Computed values

## Ag2BS4Sb (Pmn21, No. 31), (110) slab, Sb termination above S
r2SCAN meta-GGA results
specific surface energy: 0.23 J m-2

## HfCuGe (Pnma), (100) surface, ending in Hf over Hf and, on the other side, ending in Cu over Ge
r2SCAN meta-GGA results
mean specific surface energy: 2.02 J m-2
average tensile surface stress (τ11 + τ22)/2: 1.6 N/m

## Ba3O7Sr4 (Immm, No. 71), Ba monovacancy, site 4i at 0 0 0.15, in the growth that favours it most
r2SCAN with HSE06 band edges results
remark: further charges may be stable
formation energy E_f of the defect with charge 0 for a Fermi level at the top of the valence band: 3.18 eV
formation energy E_f of the defect with charge -1 for a Fermi level at the top of the valence band: 3.27 eV
formation energy E_f of the defect with charge -2 for a Fermi level at the top of the valence band: 4.14 eV

## potassium neodymium tungstate (C2/m, No. 12), (110) slab, O termination above O and KNdO2
r2SCAN meta-GGA results
remark: 4f levels left out
isotropic surface stress f (tensile positive): 1.0 N/m

## zinc-blende boron nitride, S_i diffusion, +2 charge state, unpaired electrons: 2
r2SCAN meta-GGA results
remark: If the spin changes on the way, to 0 unpaired electrons, the barrier in r2SCAN could be as low as 4.10 eV; If the spin changes on the way, to 0 unpaired electrons, the barrier in HSE06 could be as low as 4.08 eV; this method missed its lab check
E_mig for diffusion in three dimensions: 4.83 eV

## C12H6Br2Cu2FeN8 (C2/c, No. 15), (100) slab, Cu termination above C
r2SCAN+rVV10 results
specific surface energy: 0.24 J m-2

## NiSn3Sr (I4mm, No. 107), dilute S solute
r2SCAN meta-GGA results
remark: it replaces Sn; with a chemical potential of -0.03 eV for the replaced atom
ΔH_sol (elemental solute reference): -1.26 eV

## P2Sc3 (Pnma, No. 62), (101) slab, P (out of Sc2P) termination above 2 Sc (out of Sc2P) and ScP
r2SCAN meta-GGA results
isotropic surface stress f (tensile positive): 0.9 N/m

## As2Bi4Se3 (P-3m1, No. 164), (0001) slab, Se termination above Bi, from the bulk band edges
HSE06 hybrid DFT results
IP: 5.65 eV

## B6Fe3Y4 (C2/m, No. 12), (100) slab, Fe termination above 2 B
r2SCAN meta-GGA results
workfunction: 3.60 eV

## Mg3O4Zn (Pm-3m, No. 221), O monovacancy, site 3d at 0.5 0 0
HSE06 hybrid DFT results
remark: further charges may be stable
charge-state transition level (+/2+) referenced to the VBM: 1.89 eV
charge-state transition level (+/2+) under the CBM: 2.31 eV
charge-state transition level (0/+) referenced to the VBM: 2.43 eV
charge-state transition level (0/+) under the CBM: 1.77 eV

## CrB-type tantalum monoboride, (010) slab, B termination above Ta
r2SCAN meta-GGA results
workfunction: 4.82 eV
measured: TaB (Cmcm): work function 2.9 eV